Simulation summary

Compound, Symmetry, System, Method, Remark, Result
ordered Ta0.5Nb0.5VO5, P1, "neutral v_{V} defect (5-fold site), 28-atom host supercell", PBEsol, doubtful: it relaxed to a cell whose proportions differ from the given one's by over 8%, net μ_spin per cell 1 μB; largest single-site spin moment (m_max) 0.659 μB
BaPdP, -, "(11-20) film, film thickness ~8 Å, plane indexed on the ordered lattice, Sr replacing the outermost Ba atoms", PBEsol, -, mean nearest-neighbour (NN) spacing 2.603 Å; z_max − z_min of the atomic positions 6.155 Å; nearest-neighbor distance between a substituted site and the rest of the film 3.264 Å
SrTa3O6, R3m, "neutral V_{Sr} defect, 50-site supercell, all Δμ = 0 relative to the elemental phases", vdW-DF-C09, doubtful: it includes the strain energy of another functional's geometry, E_f -1.75 eV
Hf4Fe, I4/m, -, LDA+SOC, -, density of states N(E) averaged over approximately E_F ± 0.2 eV 1.183 states/eV per atom; largest single-site spin moment (m_max) 0.263 μB; maximum magnitude of the site-projected orbital moment 0.007 μB